Computed values

With RPBE, we obtain for the Al adatom on Al/La-terminated C15 Al2La(111) (surface atoms repositioned to the most stable arrangement identified in the cell of the ideal termination) (remark: not checked against measurements) a 300 °C effective formation energy referred to the bulk crystal at stoichiometry of 0.41 eV.

Calculations on O_N at the (0001) I2 stacking fault in GaN (P6$_{3}$mc, No. 186) (q = +1) with r²SCAN yield a Q$_{Bader}$(O), site nearest the fault plane of -1.34 e, a nearest-neighbour distance of O at the site closest to the fault plane of 2.028 Å, a Bader charge of O far from the fault of -1.35 e and a nearest-neighbor distance of O far from the fault of 2.029 Å.

With PBEsol + Boltzmann transport with a constant mean free path, we obtain for GaNiZr (P$\bar{6}$2m, No. 189) (r2SCAN lattice parameters and atomic positions) (remark: not checked against measurements) an orbital MR (B ⊥ I, Bλ = 100 T nm, three-axis average) of 0.52 %, an orbital MR (B ⊥ I, Bλ = 1000 T nm, three-axis average) of 27 %, an orbital LMR at B × MFP = 100 T nm (mean of three axes) of 0.30 % and an orbital LMR at B × MFP = 1000 T nm (mean of three axes) of 17 %.

With a collision-limit estimate on CCSD(T)//PBE0-D3(BJ), we obtain for the gas-phase reaction Zn(dmp)2 → Zn(dmp) + dmp (dmp: 3-dimethylaminopropyl) (remark: not checked against measurements) a maximum possible log10 k∞ at 200 °C, k∞ in s⁻¹ of -16.1, a maximum possible log10 k∞ at 300 °C, k∞ in s⁻¹ of -9.4 and a maximum possible log10 k∞ at 400 °C, k∞ in s⁻¹ of -4.7.

With RPBE//rev-vdW-DF2, we obtain for the reaction 3/2 Co(s) + O2(g) → 1/2 Co3O4(s) (remark: not checked against measurements) an electronic reaction energy ΔE$_{r}$ of -3.03 eV, a reaction free energy at 200 °C with each gas at 1 bar of -2.03 eV, a reaction free energy at 300 °C with each gas at 1 bar of -1.83 eV and a reaction free energy at 400 °C with each gas at 1 bar of -1.63 eV.

With r²SCAN+rVV10, we obtain for the reaction Ru(EtCp)(dmpd) → C14H19Ru* + H* (by C-H scission; Ru(EtCp)(dmpd) = (2,4-dimethylpentadienyl)(ethylcyclopentadienyl)ruthenium) at a full inhibitor layer of 3-hexyne (bound by hexyne → C6H9* + ½ H2; 3.2 per nm²) on bare ruthenium(0001) (1.57 nm² supercell) (remark: not checked against measurements) a transition-state energy relative to the separated reactants of 1.52 eV, an E$_{a}$ from the adsorbed state of 2.24 eV and a transition-state energy difference between the inhibited and uninhibited surfaces (inhibited − uninhibited, each at its best site) of 3.17 eV.

With r²SCAN ΔSCF, we obtain for the hydrogen-vacancy pair ($\mathrm{H_{i}}$–$\mathrm{V_{O}}$) in monoclinic Ga$_{2}$O$_{3}$ (charge +1, on the O site with 3 Ga at 1.84 to 1.94 Å, atom: Ga with 1 H at 1.62 Å and 3 O at 1.84 to 1.86 Å, 1.6 Å from the defect) (remark: such values missed their lab check, which had only other elements; the H fills the vacancy) a ΔE$_{B}$(Ga 2p) relative to the same site in the perfect lattice of 0.44 eV, a Ga 2p XPS chemical shift vs. the mean of all gallium sites in the defect-free crystal of 0.49 eV, an initial-state contribution to the Ga 2p core-level shift relative to the same site in the perfect crystal of 0.66 eV and a final-state contribution to the Ga 2p core-level shift relative to the same site in the perfect crystal of -0.22 eV.

Calculations on the Rh(CO)$_{2}$ + Br⁻ channel of DEA to gaseous RhBr(CO)$_{2}$ with PBE0-D3(BJ)//ωB97X-D3(BJ) (remark: not checked against measurements) yield an E$_{th}$ (thermochemical, 0 K) of -0.07 eV.